Calculated properties

1. perovskite calcium hafnium sulfide, (100) face, 13.9 Å film: PET-MAD-S 1.6+D3(BJ) (machine-learned potential) surface energy 0.94 J/m²
2. Cd1 Cu2 Se2 Si1 Te2 in Fmm2: GGA-PBEsol formation energy -0.23 eV per atom
3. Ca2 Ga2 Sr1 in P4/mbm, (100) face, 12.3 Å film: r²SCAN (remark: doubtful: it includes the strain energy of another functional's geometry) surface energy 0.69 J/m²
4. Se4 Ti5 in I4/m: r²SCAN lattice constant a 9.682 Å, lattice constant c 3.495 Å
5. Al1 Cs2 F6 Na1 in Fm-3m, neutral vacancy on the fluorine sublattice (V<sub>F</sub>), 40-atom cell, from the pure elements: r²SCAN formation energy 6.99 eV
6. Ba1 Pd1 Te1 in I4<sub>1</sub>md, (110) face, 11.4 Å film: GGA-PBEsol surface energy 0.58 J/m²
7. Ni1 Pd12 Sn3 in P4/mmm: r2SCAN+rVV10 density of states within about 0.4 eV of the Fermi level 0.794 states/eV per atom
8. La4PSeS2 in I-4m2: r²SCAN transverse speed of sound in a polycrystal 2.789 km/s, elastic Debye temperature 308.4 K
9. BaBePH in P3m1: PET-MAD-S 1.6 (machine-learned potential) lowest optical phonon at the zone centre (negative if imaginary) 172.6 cm⁻¹
10. Pt2 Sc1 Y1 in Fm-3m, substitutional manganese impurity at the scandium site (Mn<sub>Sc</sub>), 1 in 8: r2SCAN+rVV10 substitution energy 1.22 eV
11. Ag3 Au1 Y4 in P4/mmm, neutral gold interstitial (Au<sub>i</sub>), 32-atom cell, from the pure elements: mBEEF (remark: doubtful: it includes the strain energy of another functional's geometry) formation energy 0.83 eV
12. In2Al3P4Sb in Cm, (010) surface, 8.2 Å film: PET-OMat-S (machine-learned potential) surface energy 0.62 J/m²
13. InVO4 in Cmcm, Pd substituting for V, 1 in 6: HSE substitution energy 11.95 eV
14. Co4 Cu3 Ni1 in R-3m, substitutional iron impurity at the cobalt site (Fe<sub>Co</sub>) (next to 6 Co and 6 Cu), 1 in 16: PBEsol+DMFT largest lasting moment of a d shell in the paramagnet 2.356 μB, largest instantaneous moment of a d shell 2.635 μB
15. Ru3Ni in P-6m2, Au substituting for Ni, 1 in 9: HSE density of states within about 0.4 eV of the Fermi level 0.663 states/eV per atom
16. Au2 In1 Mg3 in P4/mmm: GGA-PBEsol (remark: without LO-TO splitting) highest zone-center phonon frequency 264 cm⁻¹